r2SCAN+rVV10 predicts that Mg<sub>2</sub>VSe<sub>4</sub>F (No. 6) (remark: the magnetic order is undecided) has a net magnetic moment μ of 0.13 Bohr magnetons per atom.

DFT-r2SCAN gives YCu<sub>3</sub>O<sub>6</sub> (No. 2) a theoretical density of 5.53 g/cm^3, an energy above the lowest-energy combination of other phases of 75 meV per atom and an E<sub>coh</sub> per atom of 4.71 eV per atom.

DFT-r2SCAN gives Mo<sub>2</sub>O<sub>3</sub> (3 1 0) (No. 60) a vacuum work function of 3.87 eV.

r2SCAN+rVV10 gives AlZrMoS<sub>5</sub> (No. 160) (no spin) a theoretical density of 3.96 g/cm^3, an E<sub>coh</sub> per atom of 5.23 eV per atom and a N(E<sub>F</sub>) of 0.315 per eV per atom.

r2SCAN, at 300 K with vibrations gives Mg<sub>2</sub>MoO<sub>4</sub> (No. 227) a r2SCAN volume at 300 K including vibrational effects of 11.16 Å³ per atom.

r2SCAN+rVV10 predicts that Ni<sub>2</sub>GeTe<sub>5</sub> (No. 164) has an E<sub>form</sub> of -0.19 eV per atom.

r2SCAN+U gives CuPdO<sub>2</sub> (No. 67) a maximum local magnetic moment of 0.65 μB, a saturation magnetic polarisation J<sub>s</sub> of 0.00 T and an E(lowest non-FM order) − E(FM) of -26 meV per magnetic atom.

r2SCAN+U predicts that CuTiO<sub>3</sub> (No. 1) has a net magnetic moment μ of 0.00 Bohr magnetons per atom.

DFT-r2SCAN predicts that TiRu<sub>2</sub>O<sub>6</sub> (No. 136) has a maximum local magnetic moment of 0.97 μB, a saturation magnetic polarisation J<sub>s</sub> of 0.00 T and an E(lowest non-FM order) − E(FM) of -161 meV per magnetic atom.

DFT-r2SCAN gives PdF<sub>4</sub> (No. 148) a net magnetic moment μ of 0.00 Bohr magnetons per atom.

r2SCAN+U gives FeO (No. 15) an E<sub>form</sub> of -1.43 eV per atom. Experimentally, FeO (cubic, Fm-3m) has a formation enthalpy of -271 kJ/mol.

DFT-r2SCAN predicts that InZr2TiN5 (Cmc21) has a theoretical density of 6.53 g/cm^3, an energy above the lowest-energy combination of other phases of 123 meV per atom and an E<sub>coh</sub> per atom of 5.99 eV per atom.

DFT-r2SCAN gives PaOs<sub>3</sub>B (No. 221) a B<sub>0</sub> of 287 GPa.

DFT-r2SCAN gives fcc Ga (no spin) an E<sub>form</sub> of 0.14 eV per atom.

DFT-r2SCAN predicts that NaFeO<sub>3</sub> (No. 63) has a modulus of rigidity (G) of 76 GPa and a Young modulus of 189 GPa.

r2SCAN+rVV10 gives CaPb<sub>3</sub>Se<sub>4</sub> (No. 221) a theoretical density of 7.18 g/cm^3, an energy above the lowest-energy combination of other phases of 11 meV per atom and an E<sub>coh</sub> per atom of 3.87 eV per atom.

DFT-r2SCAN gives Co<sub>4</sub>Ge<sub>5</sub> (No. 12) an E<sub>form</sub> of -0.02 eV per atom.

DFT-r2SCAN gives MnGaB (No. 13) (remark: the magnetic order is undecided) a maximum local magnetic moment of 2.49 μB, a saturation magnetic polarisation J<sub>s</sub> of 0.24 T, an abs((N_↑ − N_↓)/(N_↑ + N_↓)) at E<sub>F</sub> of 20 % and an E(lowest non-FM order) − E(FM) of -1 meV per magnetic atom.

r2SCAN+U gives Cr<sub>2</sub>WO<sub>6</sub> (No. 60) a net magnetic moment μ of 0.00 Bohr magnetons per atom.

DFT-r2SCAN gives Na2Zn2O3 (P41212) a modulus of rigidity (G) of 35 GPa and a Young modulus of 91 GPa.

DFT-r2SCAN predicts that PdB (P63/mmc) has a theoretical density of 9.05 g/cm^3, an energy above the lowest-energy combination of other phases of 166 meV per atom, an E<sub>coh</sub> per atom of 5.19 eV per atom and a N(E<sub>F</sub>) of 0.30 per eV per atom.

r2SCAN+rVV10 gives NiCoTe<sub>3</sub> (No. 36) a theoretical density of 8.15 g/cm^3, an energy above the lowest-energy combination of other phases of 28 meV per atom, an E<sub>coh</sub> per atom of 3.67 eV per atom and a N(E<sub>F</sub>) of 0.41 per eV per atom.

DFT-r2SCAN gives CuSc<sub>2</sub>O<sub>4</sub> (No. 14) a maximum local magnetic moment of 0.65 μB, a saturation magnetic polarisation J<sub>s</sub> of 0.00 T and an E(lowest non-FM order) − E(FM) of -1 meV per magnetic atom.

r2SCAN+U gives V<sub>O</sub><sup>0</sup> in NaFe<sub>4</sub>In<sub>2</sub>SbO<sub>12</sub> (No. 51) an E<sub>vac</sub> (most electronegative element) of 3.30 eV and a change in net magnetic moment per vacancy of 0.00 μB.

r2SCAN+rVV10 gives Cd<sub>2</sub>BeTe<sub>3</sub> (No. 33) a cell volume per atom of 29.9 Å³ per atom.

r2SCAN+rVV10 predicts that Mg4InPSe4 (P63mc) has a cell volume per atom of 26.0 Å³ per atom.

r2SCANh predicts that Sr<sub>27</sub>Se<sub>20</sub>S<sub>6</sub> (No. 225) (remark: the crystal is unstable) has an energy to release solid Se of 4.80 eV per Se atom.

DFT-r2SCAN predicts that BaO (P-43m) has a r2SCAN high-frequency relative permittivity of 3.58. Measurements on BaO (Fm-3m) find an electronic permittivity of 4 (square of refractive index).

diffusion Monte Carlo on cohesion (with LDA's fixed nodes) gives tetragonal BaC<sub>2</sub> (No. 139) a DMC cohesive energy of 5.83 eV per atom.

r2SCAN+rVV10 gives PON (I212121) a cell volume per atom of 12.2 Å³ per atom.

r2SCAN+rVV10 fit to orders predicts that GdHBr (R-3m) has a magnon bandwidth from energy mapping of 11 meV, a Curie-Weiss temperature from energy mapping of -125 K and a T<sub>ord</sub>^MFA (total-energy mapping) of 107 K.

r2SCAN with spin-orbit coupling predicts that RuHg3Sn (R-3m) has an E<sub>inv</sub> (r2SCAN, negative for inverted bands) of 1.09 eV.